First-principles data

crystal; system; theory; remark; Ge-H distance at the transition state (a bond that the reaction forms) [Å]; lower bound on the transition state's imaginary frequency [cm-1]
chlorine-passivated Si0.5Ge0.5(100)-2×1 surface with a single Cl bonded to every dimer atom; "etch step H(g) → H (on the site's neighbour Ge), with the surface's Si-Ge parted (the first reaction of H• near the Si-Ge back bond of (*Ge)2SiCl2; once the site has reacted with 1 Cl2), near the site: one Ge that starts bonded to Si at 2.37, Si at 2.39, Si at 2.42 and Ge at 2.47 Å, 1.22 nm² cell"; r²SCAN+rVV10; "includes the strain of a crowded layer; one random arrangement of the alloy; the saddle may be that of another motion"; 3.71; 215